formula, symmetry, case, theory, remark, result, lab value
MgNi4Zn3, P4/mmm, -, PBEsol, -, formation enthalpy -0.2 eV atom⁻¹, -
PtCo, #166, at the lattice parameters of PtRu, r2SCAN, -, net magnetic moment μ 1.1 μB/atom, "unstrained PtCo (CuAu type, P4/mmm): saturation moment per atom = 1 μB (0 K, ordered state)"
Ga2SeS, #8, uniaxially strained by -1% along [100], HSE06+D3, -, longest S–X distance (X = first-shell neighbor) 2.370 angstrom; mean lateral strain ε_lat 0.872 %, -
Y2O, I41/amd, -, LDA, -, calculated Eg 0.0 eV, -
SbGa2Al4P7, #44, -, PBEsol, -, formation enthalpy -0.3 eV atom⁻¹, -
Ag2Sn3, P63/mmc, -, LDA, doubtful: it includes the strain energy of another functional's geometry, formation enthalpy 0.0 eV atom⁻¹, -
LaPtSnSi, #63, -, r2SCAN, -, theoretical density 8.830 g/cc; average nearest-neighbor distance 2.707 angstrom; lattice parameter a 4.421 angstrom; lattice constant b 18.32 angstrom; cell parameter along the c axis 4.466 angstrom; Sn-site bond length averaged over the 3 nearest neighbours 2.759 angstrom, -
Zr2CuAl, #123, -, LDA, -, volume per atom 17 Å3/atom, -
GeSi2C2, #160, -, r2SCAN+rVV10, -, formation enthalpy 0.1 eV atom⁻¹, -
Rb2BaSiSe4, #121, -, LDA, doubtful, reciprocal of the direction-averaged inverse hole effective mass 1.397 m_e, -
In4SeS, #38, +1.5% (001) biaxial strain, MACE-MPA-0 (machine-learned potential), -, strain energy per atom 1.347 meV per atom; ⟨σ∥⟩ (tension positive) 0.515 GPa, -
Pt3Co5Pd2, #156, -, PET-OMat-S (machine-learned potential), -, wavenumber of the lowest-lying optical phonon at the Brillouin zone centre (negative if imaginary) 29.51 cm⁻¹, -
Ca2CoWO6, #225, -, r2SCAN, -, electronic DOS in a window of about ±0.2 eV centered on the Fermi energy 0.420 states/eV per atom; electron spin polarization in an energy window around EF -100 %; largest local spin magnetic moment μ_spin 2.717 μB, -
Li3NbS2Se2, #35, -, PBEsol, -, effective mass of electrons 1.70 m_e, -
C4H4TlI3N2, P-1, -0.75% uniaxial strain along [010], PBE0+SOC, -, calculated Eg 3.4 eV, -
PbHfO3, #38, -, PBEsol, -, reciprocal of the direction-averaged inverse hole effective mass 0.572 m_e, -